| Compound | Symmetry | System | Theory | Remark | Result | observed |
|---|---|---|---|---|---|---|
| Ca4Cd2As2BiSb | Cm | - | GGA-PBEsol | - | volume 27 Å3/atom | - |
| C3H3BrN2S3 | P2_1/m | (001) in-plane biaxial strain of -1.5% | PET-OMat-S+D3(BJ) (machine-learned potential) | - | volume 16 Å3/atom | - |
| Mg2CsI5 | C2 | - | PET-OMat-S (machine-learned potential) | - | volume 50 Å3/atom | - |
| SnCd2Pb2Se5 | P-1 | P = 2 GPa | HSE | - | calculated band gap 0.8 eV | - |
| InAuS2 | P4_2/m | (001) in-plane biaxial strain of -0.5% | GGA-PBEsol | doubtful: it relaxed to a cell whose proportions differ from the given one's by over 8% | hole conductivity effective mass (directional harmonic mean) 0.923 mₑ; elastic strain energy 0.102 meV atom⁻¹; average in-plane stress (tensile positive) -0.061 GPa | - |
| anatase titanium(IV) oxide | I4_1/amd | shear strain of +3.38% between the [001] and [100] directions | r²SCAN | - | calculated minimum vertical band gap 2.879 eV | unstrained TiO2 (anatase, I41/amd): smallest direct gap = 3.5 eV |
| Cd3HgSSe3 | P3m1 | - | PET-MAD-S 1.6 (machine-learned potential) | without LO-TO splitting | highest optical phonon frequency at Γ 260 cm^-1 | - |
| InGa4P2As3 | Imm2 | -1% uniaxial strain along [010] | r²SCAN | - | hole conductivity effective mass (directional harmonic mean) 0.319 mₑ | - |
| RbICl6 | R-3m | - | LAK | - | strong-absorption edge at α = 10 × 10⁴ cm⁻¹ 2.291 eV; 589 nm reflectivity 26.32 %; 589 nm refractive index 3.105; absorption index k at 589 nm 0.076; 193 nm refractive index 0.590; absorption index k at 193 nm 0.008 | - |
| Tl2GeSe3 | P-1 | (001) in-plane biaxial strain of +0.75% | GGA-PBEsol | - | hole conductivity effective mass (directional harmonic mean) 0.551 mₑ; elastic strain energy 0.209 meV atom⁻¹; average in-plane stress (tensile positive) 0.218 GPa | - |
| TiInTlKCl6 | R3 | (11-20) plane strained biaxially by +2%, remaining dimensions unchanged | PBEsol+DMFT | - | maximum dynamically screened moment of a d shell in the paramagnetic state 1.008 μB; largest instantaneous d-shell moment m_inst 1.390 μB | - |
| In6N4PAs | P3m1 | (0001) plane strained biaxially by +2%, remaining dimensions unchanged | mBEEF | doubtful | elastic strain energy 8.482 meV atom⁻¹ | - |